First-principles data

According to MS-PBEl, HfGe5N8 (I-4) (remark: doubtful: the cell and its end members may not have kept one structure) has a mixing energy relative to Hf3N4 and Ge3N4 in the I-43d structure of 70.00 meV atom⁻¹. According to PET-OMat-S (machine-learned potential), hexagonal zirconium(II) oxide (remark: without LO-TO splitting) has a highest phonon wavenumber at q = 0 (without LO–TO splitting) of 533 cm-1.